Computed values

crystal  symmetry  case  theory  remark  result
trigonal LiIrSe2  P-3m1, no. 164  -  DSH  -  calculated Eg^dir 1.846 eV
AlB2-type scandium diboride  P6/mmm, no. 191  -  WC+SOC  -  density of states N(E) averaged over approximately EF ± 0.2 eV 0.308 states/eV per atom; ⟨vF⟩ 6.017 10⁵ m/s
monoclinic CoAsO4  C2/m, no. 12  -  rVV10  without LO-TO splitting  maximum zone-center phonon frequency (no LO-TO splitting) 628 cm-1
orthorhombic Ti4ZnCoN2  Amm2, no. 38  -  HSE06  -  ΔHf -0.99 eV/atom
trigonal Cd3SnS2Te2  P3m1, no. 156  at 6 GPa  r2SCAN  -  calculated E_gap 0.38 eV
Hf4PtPd  P4/mmm  -  PBEsol  -  ρ(300 K) 15.0 μΩ·cm
hexagonal tantalum monosulfide  P6_3/mmc, no. 194  -  r2SCAN  -  lowest zone-centre optic mode frequency (negative when imaginary) 101.6 cm-1
rhombohedral In2Al5As4Sb3  R3m, no. 160  -  HSE06  -  conduction-band effective mass 0.09 m_0